- the reaction CH2NH* → CH2N* + H* on Mo/Si-terminated tetragonal MoSi2(110): harmonic transition-state theory on rev-vdW-DF2 (remark: this method missed its lab check on barriers) log10 of the forward rate constant in s⁻¹ at 200 °C 0.0, log10 of the forward rate constant in s⁻¹ at 300 °C 2.4, log10 of the forward rate constant in s⁻¹ at 400 °C 4.1, lg(k_rev/s⁻¹) at 300 °C, site-normalised, unit coverages 0.1, log10 of the fraction of gas-phase collisions with the surface that lead to reaction at 300 °C 0.0
- reaction cyclo[C(CHC)CHCHCHCH]* → CHCHCHC(CH)CHC* on Rh(111) precovered with 3.0 I per nm², periodic surface cell of 1.01 square nanometres: harmonic transition-state theory on rev-vdW-DF2 (remark: this method missed its lab check on clean surfaces' barriers) log10 of the forward rate constant in s⁻¹ at 200 °C -0.4, log10 of the forward rate constant in s⁻¹ at 300 °C 2.0, log10 of the forward rate constant in s⁻¹ at 400 °C 3.6, lg(k_rev/s⁻¹) at 300 °C 9.5